Q: What does Boltzmann equation in r2SCAN, with Au's mass set to 63.5 give for AuO2Y (space group R-3m) (temperature: 300, grain: 20, mass of: Au, mass: 63.5)?
A: The off-diagonal share of the phonon thermal conductivity at room temperature from r2SCAN Boltzmann transport with one atomic species assigned a different mass is 3 %, the 4-phonon to total scattering rate ratio τ_4ph⁻¹/τ_tot⁻¹ for heat-carrying modes with one element's mass rescaled (phonon BTE, r2SCAN, 300 K) is 26 %, the phonon mean free path at 50% cumulative lattice thermal conductivity at room temperature (BTE, r2SCAN, one element's mass changed) is 13.1 nm and the κl,avg (T = 300 K, grain size 20 nm, BTE/r2SCAN, mass of one species altered) is 2.97 W/mK.

Q: What does Boltzmann equation in r2SCAN, with Zn's mass set to 24.3 give for ZnRh2O4 (space group Fd-3m) (temperature: 300, mass of: Zn, mass: 24.3)?
A: The off-diagonal share of the phonon thermal conductivity at room temperature from r2SCAN Boltzmann transport with one atomic species assigned a different mass is 1 %, the 4-phonon to total scattering rate ratio τ_4ph⁻¹/τ_tot⁻¹ for heat-carrying modes with one element's mass rescaled (phonon BTE, r2SCAN, 300 K) is 4 % and the phonon mean free path at 50% cumulative lattice thermal conductivity at room temperature (BTE, r2SCAN, one element's mass changed) is 216.8 nm.

Task: estimate the Boltzmann equation in r2SCAN, with Sr's mass set to 40.1 result for O4Rh2Sr (space group Pmmn) (temperature: 300, grain: 20, mass of: Sr, mass: 40.1).
Answer: off-diagonal share of the phonon thermal conductivity at room temperature from r2SCAN Boltzmann transport with one atomic species assigned a different mass 1 %, 4-phonon to total scattering rate ratio τ_4ph⁻¹/τ_tot⁻¹ for heat-carrying modes with one element's mass rescaled (phonon BTE, r2SCAN, 300 K) 4 %, phonon mean free path at 50% cumulative lattice thermal conductivity at room temperature (BTE, r2SCAN, one element's mass changed) 54.6 nm and κl,avg (T = 300 K, grain size 20 nm, BTE/r2SCAN, mass of one species altered) 8.01 W/mK

Q: What does Boltzmann equation in r2SCAN+rVV10, with Ge's mass set to 28.1 give for wurtzite-derived GeMgN2 (temperature: 300, mass of: Ge, mass: 28.1)?
A: The off-diagonal share of the phonon thermal conductivity at room temperature from r2SCAN Boltzmann transport with one atomic species assigned a different mass is 0.0 %, the 4-phonon to total scattering rate ratio τ_4ph⁻¹/τ_tot⁻¹ for heat-carrying modes with one element's mass rescaled (phonon BTE, r2SCAN, 300 K) is 2 % and the phonon mean free path at 50% cumulative lattice thermal conductivity at room temperature (BTE, r2SCAN, one element's mass changed) is 226.2 nm.

Task: estimate the Boltzmann equation in r2SCAN, with Sn's mass set to 207.2 result for AlSnO(BO3) (space group Pnma) (temperature: 300, mass of: Sn, mass: 207.2).
Answer: off-diagonal share of the phonon thermal conductivity at room temperature from r2SCAN Boltzmann transport with one atomic species assigned a different mass 6 %, 4-phonon to total scattering rate ratio τ_4ph⁻¹/τ_tot⁻¹ for heat-carrying modes with one element's mass rescaled (phonon BTE, r2SCAN, 300 K) 5 % and phonon mean free path at 50% cumulative lattice thermal conductivity at room temperature (BTE, r2SCAN, one element's mass changed) 65.2 nm

Task: estimate the Boltzmann equation in r2SCAN, with Mg's mass set to 65.4 result for spinel MgRh2O4 (space group Fd-3m) (temperature: 300, grain: 20, mass of: Mg, mass: 65.4).
Answer: off-diagonal share of the phonon thermal conductivity at room temperature from r2SCAN Boltzmann transport with one atomic species assigned a different mass 1 %, 4-phonon to total scattering rate ratio τ_4ph⁻¹/τ_tot⁻¹ for heat-carrying modes with one element's mass rescaled (phonon BTE, r2SCAN, 300 K) 4 %, phonon mean free path at 50% cumulative lattice thermal conductivity at room temperature (BTE, r2SCAN, one element's mass changed) 157.0 nm and κl,avg (T = 300 K, grain size 20 nm, BTE/r2SCAN, mass of one species altered) 9.61 W/mK

Task: estimate the Boltzmann equation in r2SCAN, with Rb's mass set to 23 result for O3PoRb2 (space group P21/c) (temperature: 300, mass of: Rb, mass: 23.0).
Answer: off-diagonal share of the phonon thermal conductivity at room temperature from r2SCAN Boltzmann transport with one atomic species assigned a different mass 24 %, 4-phonon to total scattering rate ratio τ_4ph⁻¹/τ_tot⁻¹ for heat-carrying modes with one element's mass rescaled (phonon BTE, r2SCAN, 300 K) 12 %, phonon mean free path at 50% cumulative lattice thermal conductivity at room temperature (BTE, r2SCAN, one element's mass changed) 19.1 nm, κL along a at room temperature (BTE, r2SCAN, one element's mass modified) 0.96 W/mK, b-axis lattice thermal conductivity at room temperature (BTE, r2SCAN) with the atomic mass of one element changed 1.20 W/mK and c-axis lattice thermal conductivity at room temperature from the Boltzmann transport equation in r2SCAN with the atomic mass of one element altered 1.18 W/mK

Task: estimate the Boltzmann equation in r2SCAN, with Hf's mass set to 45 result for HfO3Yb (space group Pnma) (temperature: 300, mass of: Hf, mass: 45.0).
Answer: off-diagonal share of the phonon thermal conductivity at room temperature from r2SCAN Boltzmann transport with one atomic species assigned a different mass 9 %, 4-phonon to total scattering rate ratio τ_4ph⁻¹/τ_tot⁻¹ for heat-carrying modes with one element's mass rescaled (phonon BTE, r2SCAN, 300 K) 15 % and phonon mean free path at 50% cumulative lattice thermal conductivity at room temperature (BTE, r2SCAN, one element's mass changed) 76.9 nm

Q: What does Boltzmann equation in r2SCAN, with Ca's mass set to 169 give for Ca3O6U (space group P21/c) (temperature: 300, mass of: Ca, mass: 169.0)?
A: The off-diagonal share of the phonon thermal conductivity at room temperature from r2SCAN Boltzmann transport with one atomic species assigned a different mass is 36 %, the 4-phonon to total scattering rate ratio τ_4ph⁻¹/τ_tot⁻¹ for heat-carrying modes with one element's mass rescaled (phonon BTE, r2SCAN, 300 K) is 26 % and the phonon mean free path at 50% cumulative lattice thermal conductivity at room temperature (BTE, r2SCAN, one element's mass changed) is 1.7 nm.

Task: estimate the Boltzmann equation in r2SCAN, with Te's mass set to 209 result for O2PrSmTe (space group P4/nmm) (temperature: 300, mass of: Te, mass: 209.0).
Answer: off-diagonal share of the phonon thermal conductivity at room temperature from r2SCAN Boltzmann transport with one atomic species assigned a different mass 2 %, 4-phonon to total scattering rate ratio τ_4ph⁻¹/τ_tot⁻¹ for heat-carrying modes with one element's mass rescaled (phonon BTE, r2SCAN, 300 K) 9 % and phonon mean free path at 50% cumulative lattice thermal conductivity at room temperature (BTE, r2SCAN, one element's mass changed) 9.0 nm

Task: estimate the Boltzmann equation in r2SCAN, with Te's mass set to 79 result for Cu4Te4Ti (space group P-43m) (temperature: 300, mass of: Te, mass: 79.0).
Answer: off-diagonal share of the phonon thermal conductivity at room temperature from r2SCAN Boltzmann transport with one atomic species assigned a different mass 2 %, 4-phonon to total scattering rate ratio τ_4ph⁻¹/τ_tot⁻¹ for heat-carrying modes with one element's mass rescaled (phonon BTE, r2SCAN, 300 K) 11 %, phonon mean free path at 50% cumulative lattice thermal conductivity at room temperature (BTE, r2SCAN, one element's mass changed) 146.3 nm, κL along a at room temperature (BTE, r2SCAN, one element's mass modified) 5.10 W/mK, b-axis lattice thermal conductivity at room temperature (BTE, r2SCAN) with the atomic mass of one element changed 5.10 W/mK and c-axis lattice thermal conductivity at room temperature from the Boltzmann transport equation in r2SCAN with the atomic mass of one element altered 5.10 W/mK